{"compound": "TiW2O6", "space_group": "P42/mnm", "method": "r2SCAN+U+rVV10", "maximum local magnetic moment [μB]": 0.91, "J_s [T]": 0.00}
{"compound": "LaYCu2Te5", "space_group": "P2/m", "system": "non-spin-polarized", "method": "r2SCAN+rVV10", "crystallographic density D_x [g cm⁻³]": 6.94, "atomisation energy per atom [eV/atom]": 4.17, "density of states at the Fermi level [per eV per atom]": 0.361}
{"compound": "Li6MnO4", "space_group": "P-42m", "method": "r2SCAN+U", "crystallographic density D_x [g cm⁻³]": 2.62}
{"compound": "NiFeO(PO4)", "space_group": "Pnma", "method": "r2SCAN+U", "B_0 [GPa]": 153}